## the reaction ZrCpCl* → ZrCl* + (Cp)* on Si-terminated ZrSi2(021) (axes c < a < b)
rev-vdW-DF2 results
remark: this method puts whole depositions too far uphill
energy change of the surface reaction, each species adsorbed on its own: 1.06 eV

## bare (110) face of molybdenum, reaction Ta(NMe2)5 → TaC8H23N4* + C2H6N* + H* (in which further bonds part too; Ta(NMe2)5 = pentakis(dimethylamido)tantalum), 1.12 nm² supercell
optB88-vdW//r2SCAN+rVV10 results
remark: not checked against measurements; other bonds change too
ΔE_r for forming the adsorbed products from the non-interacting reactants, with the surface annealed: -4.08 eV

## reaction Hf(N(CH3)2)3(NH2)* → Hf(N(CH3)2)2(NH2)* + N(CH3)2* on Hf/N-terminated HfN(100)
rev-vdW-DF2 results
remark: this method puts whole depositions too far uphill; the program warned about an electronic state
energy change of the surface reaction, each species adsorbed on its own: 0.67 eV

## OSG (SiCOH) with two methyl groups per three Si atoms (modeled as Si₂₇C₁₈O₄₅H₅₄), reaction Si-CH3 + HCl → Si-Cl + CH4 of one molecule with one Si-CH3 bond, one bond selected for low E_TS, r = 1.84 Å, θ(Si–C–X) = 109°/112°/112°, nearest neighbors of attacked Si: 3 O and 1 C, of leaving C: 3 H and 1 Si
r2SCAN+rVV10 results
remark: this method missed its lab check on reaction energies; the glass is a bond-switching model
overall reaction energy from the separated molecule and glass to the reacted glass and gaseous by-product (negative if exothermic): -1.11 eV